Calculated properties

BaSrPt2Ga2 (P-3m1) | r²SCAN | ρ × λ parallel to the c axis 32.85 10⁻¹⁶ Ω m²
LaBiAl₂O₆ (R3, No. 146) | r²SCAN (remark: doubtful) | electron band mass 0.42 m0
TiIrCoAl (F-43m) | MS-PBEl | magnetization M 0.25 Bohr magnetons per atom
HgPbSe₂ (Pmc2₁, No. 26) | AM05 (remark: without LO-TO splitting) | highest optical phonon frequency at Γ 185 cm^-1
NaBa₂TlI₆ (R3, No. 146) | r²SCAN | lowest ω_opt(Γ) (< 0 if imaginary) 24.91 cm^-1 | relative permittivity εr (electronic contribution, averaged over directions) 3.371 | polarization-averaged long-wavelength refractive index 1.836 | refractive index difference ne − no -0.013
Cs₂TaOCl₅ (I4mm, No. 107) | PBEsol (remark: without LO-TO splitting) | highest optical phonon frequency at Γ 902 cm^-1
VNbP2 (Pmc21) | HSE06 | density of states within about 0.2 eV of the Fermi energy 0.263 states/eV per atom
MAX-phase V₂GaC, +1.2% [112̄0] uniaxial strain | HSE06 | average volume per atom 11.7 Å3/atom